formula & symmetry & method & result \\
\hline
NiZnSb & F-43m & PBEsol & volume 16.7 A^3/atom \\
rhombohedral silver cyanide & R3m & HSE06+D3 & net spin moment 0.00 μ_B/atom \\